{"formula": "tellurium-doped R3m InGaZnO₄ with a dopant concentration of 1.4×10²¹ cm⁻³ (11.1% of the indium sites)", "case": "Ga and Zn on separate crystal planes, periodically arranged neutral dopants, cell fixed to the undoped r2SCAN one, site point group m, spin-orbit interaction omitted", "xc": "LAK on r2SCAN geometries", "remark": "the same calculation in HSE06 missed its lab check; another form is close in energy, and other methods may prefer it", "calculated band gap change of the undoped host at the same electron concentration in a jellium background [eV]": 0.017, "increase in the optical gap ΔE_g,opt (undoped host, equal electron density in jellium) [eV]": 1.343, "optical effective mass of the undoped host with the same number of electrons added in a jellium background [m0]": 0.465, "Drude plasma frequency of the pristine host with the same electron concentration and a uniform compensating background [eV]": 2.01}
{"formula": "amorphous mixed oxide of indium, gallium and zinc in the atomic proportions 10:1:1", "case": "In atom (bonded to 5 O; 3.51 Å from the defect) at an O vacancy holding one H (charge -1; as H on metal; the missing O was bonded to 3 In and 1 Ga; nearest metals In at 1.8 Å, Ga at 1.9 Å, In at 2.4 Å, In at 2.8 Å and In at 3.4 Å)", "xc": "HSE06 on r2SCAN geometries", "remark": "such values missed their lab check, which had only other elements; a learned potential made the glass; it may ionize in a larger cell; metals trap two of the electrons, and in HSE06 such forms are almost never as stable as charge +1", "indium-115 quadrupolar coupling C_Q [MHz]": -156}
{"formula": "gaseous PtCl2(PMe3)", "case": "name: dichloro(trimethylphosphine)platinum", "xc": "PBE0-D3(BJ)//ωB97X-D3(BJ)", "remark": "not checked against measurements", "IE_v [eV]": 8.15, "adiabatic ionization energy (AIE) [eV]": 7.92, "EA_v [eV]": 1.07, "adiabatic EA [eV]": 1.57, "E(neutral) − E(anion) at the anion's equilibrium geometry [eV]": 2.75}
{"formula": "Ru substituting for Si at the (101) twin boundary in C54 TiSi2", "case": "1.24 solute atoms per nm², with a the shortest axis and c the longest", "xc": "PBEsol", "remark": "not checked against measurements", "E_seg (best site, relative to the matching site in bulk TiSi₂, negative if bound) [eV]": -0.89}
{"formula": "reaction Ir(CH2CHCHCH2)(Cp)* → Ir(CH2CHCHCH2)* + (Cp)* on Ir(211)", "xc": "RPBE//rev-vdW-DF2", "remark": "DFT didn't follow the whole path", "activation energy from the adsorbed reactant [eV]": 0.05, "apparent activation energy relative to the gas-phase reactant [eV]": -1.79}
{"formula": "intermetallic RuAl", "sg": "Pm-3m", "case": "palladium atoms randomly occupying ruthenium lattice sites, Ru-site fraction 24%, overall site fraction 11.8/100", "xc": "PBEsol", "Fermi-level DOS per atom [states/(eV atom)]": 0.52}
{"formula": "Si(111):H with a single H on every topmost Si atom", "case": "surface Si atom (bonded to H and 3 Si; 0.9 Å below the adsorbate-free surface's top heavy atom) beside reacted SOCl2 (split into ClOS (on Si) and Cl (on Si)), at a coverage of 0.87/nm²", "xc": "PBEsol ΔSCF on r2SCAN+rVV10 geometries", "remark": "its lab check passed, but had no case like this; other products may be lower", "binding energy E_b of the silicon 2p3/2 level with respect to the vacuum level of the surface without adsorbates (calibrated to one measured line) [eV]": 104.17, "ΔE_B(Si 2p3/2) relative to the substrate line [eV]": 0.05}
{"formula": "Ge/Ce co-doped tetragonal Hf₀.₅Zr₀.₅O₂ (P42/nmc) with 6.25% Ge and 6.25% Ce on the cation sites", "case": "σ = 0, single SQS configuration, Hf₁₄Zr₁₄Ge₂Ce₂O₆₄", "xc": "r2SCAN+rVV10", "volume/cation [Å^3]": 33.36}
{"formula": "gallium arsenide (GaAs)", "case": "Pt dopant on a Ga site, charge -2, spin 1/2, about Cs symmetry, nucleus: As with 1 Pt at 2.42 Å and 3 Ga at 2.43 to 2.44 Å, 2.42 Å from the atom with the most spin", "xc": "DD-PBE0 on HSE06 geometries", "remark": "rough, as it's sensitive to the k-mesh", "⁷⁵As NQCC [MHz]": -7.16}
{"formula": "reaction Rh(C2H4)2(Cp)* → Rh(C2H4)2* + (Cp)* on Rh(111) precovered with 1.3 (Cp) per nm²", "case": "lateral cell area: 1.57 nm²", "xc": "rev-vdW-DF2", "remark": "this method missed its lab check on clean surfaces' barriers; the path may rise further; any barrier to entering the layer is left out; only an estimate, as no saddle converged", "apparent activation energy relative to the gas-phase reactant [eV]": -0.61}
{"formula": "surface-hydroxylated (0001) α-Al₂O₃ (areal density of bridging OH = 15.3 nm⁻²)", "case": "N atom (in C8H17Cu2N2; bonded to 2 C and Cu; one of 2 alike) of the adsorbed product of the step O-H* + [Cu(iPr-amd)]2 → O-Cu2(iPr-amd)* + HiPr-amd (iPr-amd = N,N'-diisopropylacetamidinato), at a coverage of 0.73/nm²", "xc": "HSE06 ΔSCF on r2SCAN+rVV10 geometries", "remark": "not checked against measurements; the product may have lower forms", "core-level N 1s binding-energy shift (relative to N bonded to 2 C and Cu in gaseous [Cu(iPr-amd)]2) [eV]": -0.50}
{"formula": "Ta", "sg": "P42/mnm", "case": "neutral Ta vacancy, the lowest of the inequivalent Ta sites", "xc": "RPBE on rescaled r2SCAN geometries", "remark": "not checked against measurements", "defect formation enthalpy ΔH_f [eV]": 3.0, "experimental value": "Ta (bcc, Im-3m): vacancy formation energy = 3.1 eV (quenched resistivity)"}